Calculated properties

Crystal, System, Functional, Bader partial charge of the reacting nitrogen atom at the transition state [e], Bader partial charge of the reacting hydrogen atom at the transition state [e], Bader partial charge of the reacting gallium atom at the transition state [e]
AlN(0001̄):H, "reaction GaH(g) + H* → GaH2* (insertion in a surface bond) at a surface N atom, H on three top atoms in four, 1.00 nm² cell", r2SCAN+rVV10, -2.25, -0.02, 0.84